{"compound": "hydroxylated monoclinic HfO2(-111), with 2.3 terminal OH and 2.3 bridging OH per nm²", "system": "I atom (bonded to Ti) of intact adsorbed TiI4, coverage 0.76 per nm²", "method": "r2SCAN+rVV10", "remark": "a bond of the surface opens", "bond length I-Ti [Å]": 2.67, "height above the adsorbate-free surface's top heavy atom [Å]": 2.9}